At the r2SCAN on r2SCAN+rVV10 geometries level, a surface O atom (bonded to Si, and to Sn of the adsorbate; level with the adsorbate-free surface's top heavy atom) beside reacted Sn(iPr)(NMe2)3 (turned into C9H27N3Sn (with H2 from the slab, on O)) on α-cristobalite SiO2(101) with 4.9 Q³ silanols/nm² (θ = 0.61 nm⁻²) (remark: other products may be lower) shows a Q_Bader of O (ground state) of -1.50 e and a Bader charge on core-ionised O, counting the hole's positive charge of -0.86 e.